Simulation summary

* CaLaAgSeS2 (R3m, no. 160): Meep, on r2SCAN with the gap of HSE06 polarization extinction ratio (PER) of the wire grid at 248 nm 34.4 dB, wire grid polarizer transmission (248 nm) 43 %
* CsRbCd3Te4 (Ima2, no. 46), gap: HSE06, wavelength: 248, period: 100, width: 30, height: 150: an index that was given by hand (remark: with an index that was given by hand) polarization extinction ratio (PER) of the wire grid at 248 nm 61.1 dB, wire grid polarizer transmission (248 nm) 41 %, optical constant n of the film at a wavelength of 248 nm 2.76, 248 nm k value of the film 1.61
* WMoO6 (P-1), gap: HSE06, wavelength: 248, period: 100, width: 27, height: 150: Meep, on r2SCAN+U with the gap of HSE06 polarization extinction ratio (PER) of the wire grid at 248 nm 50.7 dB, wire grid polarizer transmission (248 nm) 50 %
* Cs2MgTe2 (Ibam, no. 72), gap: HSE06, wavelength: 248, period: 100, width: 30, height: 150: an index that was given by hand (remark: with an index that was given by hand) polarization extinction ratio (PER) of the wire grid at 248 nm 58.8 dB, wire grid polarizer transmission (248 nm) 40 %, optical constant n of the film at a wavelength of 248 nm 2.82, 248 nm k value of the film 1.60